Compound; Symmetry; Case; Theory; Remark; Result
BaTiO3; Amm2; +2.25% shear strain between [001] and [010]; PET-OMat-S (machine-learned potential); -; "energy relative to the unstrained cell 0.280 meV/atom; shear stress 0.281 GPa"
corundum-type In2O3; -; ε_biax = +1.5% in the (11-20) plane; DFT-LDA; -; "energy relative to the unstrained cell 4.222 meV/atom; mean in-plane stress, positive in tension 3.501 GPa"
SnGe3; #160; ε_biax = +1% in the (0001) plane; SevenNet-l3i5 (machine-learned potential); -; "energy relative to the unstrained cell 1.285 meV/atom; mean in-plane stress, positive in tension 0.772 GPa"
Mg2Si2PSbAs2; #5; ε_biax = -3% in the (001) plane; GGA-PBEsol; -; "energy relative to the unstrained cell 13.77 meV/atom; mean in-plane stress, positive in tension -3.080 GPa"
Al2Se5; C2/m; -3% uniaxial strain along [010], other dimensions held; optB88-vdW; -; "energy relative to the unstrained cell 7.136 meV/atom; uniaxial stress, positive in tension -2.983 GPa"
SrSnO3; #74; shear strain of +0.75% between the [010] and [100] directions; rigid-ion Morse (force field); -; "energy relative to the unstrained cell 0.191 meV/atom; shear stress 0.629 GPa"
InGaS2; #11; ε_biax = +2.4% in the (010) plane; MACE-MPA-0 (machine-learned potential); -; "energy relative to the unstrained cell 2.633 meV/atom; mean in-plane stress, positive in tension 0.564 GPa"
MgZnO2; #123; uniaxial strain ε = +1.5% along [110]; rigid-ion Morse (force field); -; "energy relative to the unstrained cell 1.473 meV/atom; uniaxial stress, positive in tension 3.286 GPa"
Mg3VO4; #13; -3.6% (100) biaxial strain, out-of-plane dimension fixed; PET-OMat-S (machine-learned potential); -; "energy relative to the unstrained cell 32.84 meV/atom; mean in-plane stress, positive in tension -15.68 GPa"
spinel ZnGa2O4; -; uniaxial ε_[110] = +3%, ε⊥ = 0; GFN1-xTB (tight binding); -; "energy relative to the unstrained cell 4.498 meV/atom; uniaxial stress, positive in tension 3.928 GPa"
RbScTe2; #166; uniaxial ε_[1-100] = +1%, ε⊥ = 0; r²SCAN; -; "energy relative to the unstrained cell 0.637 meV/atom; uniaxial stress, positive in tension 0.590 GPa"
fluorite-type CoSi2; #225; ε_biax = +1% in the (001) plane; PET-OMAD-S (machine-learned potential); -; "energy relative to the unstrained cell 2.217 meV/atom; mean in-plane stress, positive in tension 2.855 GPa"
InGaZnO4; #160; uniaxial strain ε = -1% along [0001]; PET-OMAD-S+D3(BJ) (machine-learned potential); -; "energy relative to the unstrained cell 0.637 meV/atom; uniaxial stress, positive in tension -1.781 GPa"
Hg3SeTe2; #119; uniaxial strain ε = -1.5% along [100]; BEEF-vdW; -; "energy relative to the unstrained cell 0.759 meV/atom; uniaxial stress, positive in tension -0.461 GPa"
tetragonal PbTiO3; -; ε_biax = +2% in the (100) plane; GGA-PBEsol; -; "energy relative to the unstrained cell 4.313 meV/atom; mean in-plane stress, positive in tension 2.586 GPa"
Na2PbHgCl6; R3; +1.5% uniaxial strain along [1-100], other dimensions held; MACE-MPA-0 (machine-learned potential); -; "energy relative to the unstrained cell 0.624 meV/atom; uniaxial stress, positive in tension 0.466 GPa"
MgZn7O8; P3m1; -3% biaxial strain in the (0001) plane; r²SCAN; -; "energy relative to the unstrained cell 15.19 meV/atom; mean in-plane stress, positive in tension -7.003 GPa"
CaMg5As4; #164; ε_biax = -4.5% in the (10-10) plane; MACE-MPA-0 (machine-learned potential); -; "energy relative to the unstrained cell 26.75 meV/atom; mean in-plane stress, positive in tension -4.481 GPa"
MnGaGe; #129; shear strain of +2.25% between the [110] and [001] directions; PET-OMat-S (machine-learned potential); -; "energy relative to the unstrained cell 1.451 meV/atom; shear stress 1.353 GPa"
Zr2PdAl3; #166; uniaxial ε_[1-100] = +3%, ε⊥ = 0; EAM (force field); doubtful: it relaxed to a cell whose proportions differ from the given one's by over 8%; "energy relative to the unstrained cell 8.205 meV/atom; uniaxial stress, positive in tension 4.572 GPa"
Zn2STe; P-4m2; -1.6% uniaxial strain along [001]; DFT-LDA; -; "energy relative to the unstrained cell 0.828 meV/atom; uniaxial stress, positive in tension -0.808 GPa"
InTaO4; #65; ε_biax = +4.5% in the (001) plane; PET-OMAD-S+D3(BJ) (machine-learned potential); -; "energy relative to the unstrained cell 45.85 meV/atom; mean in-plane stress, positive in tension 12.57 GPa"
In3AlP3Sb; Pmm2; +1% biaxial strain in the (100) plane; GGA-PBEsol; -; "energy relative to the unstrained cell 1.986 meV/atom; mean in-plane stress, positive in tension 1.210 GPa"
SiGe; #38; shear strain of +3% between the [100] and [001] directions; r²SCAN; -; "energy relative to the unstrained cell 4.519 meV/atom; shear stress 2.260 GPa"